Simulation summary

W2B (#140), pressurized to 6 GPa by hybrid DFT (HSE06) -> density of states within about 0.2 eV of the Fermi level 0.422 states/eV per atom
CdAg3 (#221) by WC -> density of states within about 0.2 eV of the Fermi level 0.274 states/eV per atom, mean Fermi velocity 12.67 10⁵ m/s
zircon-type VScO4, ε_biax = +3% in the (110) plane, all other strains zero by DFT (r2SCAN) (remark: doubtful: two programs disagree under PBEsol) -> energy relative to the unstrained cell 22.18 meV/atom
In3Co3Ni2 (#189) by DFT (r2SCAN) -> net moment 0.67 μB/atom
MnMoAs (#129), uniaxial strain ∥ [100]: -1.5% by DFT (PBEsol) -> net moment 0.00 μB/atom
TiCo2Al2 (R3m), -2% uniaxial strain along [0001] by EAM (force field) (remark: doubtful: it relaxed to a cell whose proportions differ from the given one's by over 8%) -> volume 14.4 Å³/atom
Ta4V6SnSi (P-3m1) by MS2 -> density of states within about 0.4 eV of the Fermi level 1.050 states/eV per atom
NiCo2S4 (Fd-3m), -3% biaxial strain in the (001) plane by revTPSS -> density of states within about 0.4 eV of the Fermi level 0.514 states/eV per atom
ordered ScTe0.5Se0.5 (#1) by SevenNet-l3i5 (machine-learned potential) -> energy of formation -1.35 eV/atom
Mg4IrPtAl2 (P-6m2), +2% biaxial strain in the (0001) plane by PET-OMAD-S (machine-learned potential) -> volume 17.9 Å³/atom
Mg6GeO8 (#225) by MACE-MPA-0 (machine-learned potential) -> bulk modulus 132 GPa
PbO2 (#62), (010) biaxial strain, ε = +0.75% by DFT (r2SCAN) -> lattice constant a 8.162 Å, lattice constant b 3.501 Å, lattice constant c 5.685 Å, density 9.780 g/cm³, mean distance to the nearest neighbour 2.220 Å, shortest distance from Pb to its first shell of neighbours 2.205 Å; vs observed: unstrained PbO2 (phase not stated): density = 9375 kg/m³, or 9.375 g/cm³ (tetragonal)